{"compound": "amorphous In-Ga-Zn oxide (In:Ga:Zn = 1:2:1)", "system": "O atom (of a hydroxyl; neighbours Ga at 1.87 Å (which has 4 O), In at 2.13 Å (5 O); H at 1.001 Å; 1.0 Å from the defect) at interstitial H (charge +1; as a hydroxyl; nearest metals In at 2.5 Å, Ga at 2.5 Å, In at 2.6 Å, Ga at 3.0 Å and Ga at 3.0 Å)", "method": "r2SCAN", "remark": "such values missed their lab check; a learned potential made the glass; includes a lasting rearrangement of the glass", "NQCC C_Q for ¹⁷O [MHz]": 7.22, "electric field gradient asymmetry parameter": 0.49}